Computed values

Q: What does r2SCAN+rVV10 give for the strontium lead oxide Sr3PbO4 (I4mm) (remark: doubtful: the cell and its end members may not have kept one structure)?
A: The energy relative to the composition-weighted average of PbO and SrO in their P4/nmm forms is -10.40 meV per atom.